InGaZnO4 with an amorphous structure, Ga atom (neighbours O at 1.81, 1.82, 1.85 and 1.87 Å; nearest metal Zn at 2.86 Å), non-defective cell, melt-quench realization 5
functional: r2SCAN ΔSCF
remark: not checked against measurements; a learned potential made the glass
Ga 2p core-level shift (CLS) from the mean Ga binding energy in the pristine film: -0.02 eV